| formula | symmetry | case | functional | remark | energy of substitution [eV] |
|---|---|---|---|---|---|
| Sn2Ge2Si3 | P1 | antimony-on-silicon substitution (Sb_Si) (site 5 of 6), 1 of 12 replaced | PET-OMat-S (machine-learned potential) | - | 0.5 |
| shcherbinaite (V2O5) | - | tellurium-on-vanadium substitution (Te_V), 1 of 8 replaced | PBEsol | - | 6.1 |
| CsCl-type ScAu | - | yttrium-on-scandium substitution (Y_Sc), 1 of 16 replaced | HSE06 | - | 0.1 |
| Mn2Ge | P63/mmc | antimony-on-germanium substitution (Sb_Ge), 1 of 12 replaced | MACE-MPA-0 (machine-learned potential) | - | 0.8 |
| Y3Zn | P4/mmm | Cd substituting for Zn, 1 in 8 | r2SCAN | - | 0.1 |
| MoSeTe | Imm2 | Bi substituting for Se (site 2 of 2), 1 in 8 | r2SCAN | doubtful: it includes the strain energy of another functional's geometry | 2.2 |
| Cu2HgSnS4 | I-42m | cadmium-on-mercury substitution (Cd_Hg), 1 of 4 replaced | PBEsol | - | -0.8 |
| Mg2Hg2ZnS5 | Cm | I substituting for S (next to 2 Hg, 1 Mg and 1 Zn), 1 in 15 | PET-OMat-S (machine-learned potential) | - | 0.5 |
| YGaAl2 | P4/mmm | zinc-on-aluminum substitution (Zn_Al), 1 of 16 replaced | PET-MAD-S 1.6 (machine-learned potential) | - | 0.1 |
| β-MoB2 | R-3m | V substituting for Mo, 1 in 8 | BEEF-vdW | doubtful: it includes the strain energy of another functional's geometry | -0.6 |
| Fe2Co | I4/mmm | Ni substituting for Co, 1 in 9 | PBEsol | - | 0.3 |
| CuInTe2 | I-42d | Pb substituting for In, 1 in 8 | r2SCAN+SOC | doubtful: it includes the strain energy of another functional's geometry | 1.0 |
| W2MoReS8 | Imm2 | tantalum-on-tungsten substitution (Ta_W), 1 of 4 replaced | HSE06 | doubtful: it includes the strain energy of another functional's geometry | -1.2 |
| SrPd6Si4 | P-6m2 | silver-on-palladium substitution (Ag_Pd) (12-fold site), 1 of 18 replaced | PBEsol | - | 1.4 |
| alpha-TiCr2 | - | arsenic-on-chromium substitution (As_Cr), 1 of 16 replaced | r2SCAN+rVV10 | - | -1.6 |
| Ca3TeO6 | P21/c | P substituting for O (site 2 of 3), 1 in 24 | r2SCAN+D4 | doubtful: it includes the strain energy of another functional's geometry | 6.9 |
| Ba2SrPd4Bi3 | C222 | tin-on-bismuth substitution (Sn_Bi) (5-fold site), 1 of 9 replaced | HSE06 | - | -0.2 |
| Fe2NiB2 | P4/mbm | platinum-on-nickel substitution (Pt_Ni), 1 of 8 replaced | r2SCAN | doubtful: it includes the strain energy of another functional's geometry | 0.7 |
| Sn3Ge13 | Cm | Tl substituting for Sn (site 3 of 3), 1 in 6 | r2SCAN | - | 1.0 |
| Hf2CoAl8 | P4/mmm | titanium-on-hafnium substitution (Ti_Hf), 1 of 8 replaced | BEEF-vdW | doubtful: it includes the strain energy of another functional's geometry | 0.1 |
| SnSb2Te4 | R-3m | Cr substituting for Sb, 1 in 8 | HSE06 | doubtful: it includes the strain energy of another functional's geometry | -0.6 |
| La2Pd3AuSb4 | C222 | arsenic-on-antimony substitution (As_Sb) (site 2 of 3), 1 of 12 replaced | PBEsol | - | -0.1 |
| Cs4SSe | R-3m | chlorine-on-sulfur substitution (Cl_S), 1 of 4 replaced | MS-B86bl | doubtful: it includes the strain energy of another functional's geometry | 0.1 |
| Pd2B | Pnnm | Ga substituting for B, 1 in 8 | PBEsol | - | 0.7 |
| TaNi3 | P63/mmc | molybdenum-on-tantalum substitution (Mo_Ta), 1 of 6 replaced | GAM | - | 1.2 |
| SrCuO2 | Cmcm | indium-on-strontium substitution (In_Sr), 1 of 8 replaced | HSE06 | doubtful: the cell isn't fully relaxed | 3.9 |
| TlSe-type InGaTe2 | I4/mcm | Re substituting for Ga, 1 in 8 | WC | doubtful: it includes the strain energy of another functional's geometry | 3.4 |
| AlB2-type MnB2 | - | lithium-on-manganese substitution (Li_Mn), 1 of 8 replaced | HSE06 | not the ground state; doubtful: it includes the strain energy of another functional's geometry | 0.4 |
| CuCoAs | P4/nmm | tin-on-arsenic substitution (Sn_As), 1 of 8 replaced | r2SCAN | - | 0.9 |
| Cd3Hg2Te5 | Cm | arsenic-on-tellurium substitution (As_Te) (next to 4 Cd), 1 of 15 replaced | PBEsol | - | 1.2 |
| SrTeO3 | P21/c | sulfur-on-oxygen substitution (S_O) (site 3 of 3), 1 of 24 replaced | r2SCAN | - | 2.4 |
| V2CS2 | R-3m | bismuth-on-sulfur substitution (Bi_S), 1 of 14 replaced | HSE06+D3(BJ) | doubtful: it includes the strain energy of another functional's geometry | 1.0 |